cubic MgAu (111)/monoclinic Co2Al9 (101) interface; r2SCAN+rVV10; W_sep 2.47 J m-2; shortest interfacial contact distance 2.42 Å; work function difference (MgAu minus Co2Al9) 0.0858 eV